First-principles data

r2SCAN meta-GGA gives an O atom (bonded to 2 In and 1 Ga; 2.56 Å from the defect) at interstitial H (charge +1; as a hydroxyl; nearest metals Ga at 2.6 Å, In at 2.7 Å, In at 2.7 Å, Ga at 3.0 Å and Zn at 3.4 Å) in amorphous InGaZnO4 (a-InGaZnO4) (remark: not checked against measurements; a learned potential made the glass; includes a lasting rearrangement of the glass; without the cell's charged background, about 0.2 eV higher per unit of positive charge; with the core hole its sign may differ) an initial-state O 1s core-level shift (CLS) from the mean O binding energy in the defect-free film of -0.11 eV and an initial-state contribution to the O 1s binding energy shift, referenced to the same atom with no defect present of 0.05 eV.